Computed values

crystal; case; functional; remark; result
MoOCl4 on clean NiSi(010) (Pnma setting, b the shortest axis); coverage 0.89 per nm², reacted: split into MoOCl3 (on Ni and Si) and Cl (on Si), 1 Mo-Cl bond opened; vdW-DF2; "not checked against measurements; the thin slab distorts; the surface is metastable, as it has a lower form; other products may be lower"; energy of reactive adsorption from the gas phase, negative for exothermic adsorption -3.00 eV
the gas-phase ion-pair formation e⁻ + CCl2I2 → CClI2⁺ + Cl⁻ + e⁻; -; CCSD(T)//ωB97X-D3(BJ); not checked against measurements; Eth (thermochemical, 0 K) 6.90 eV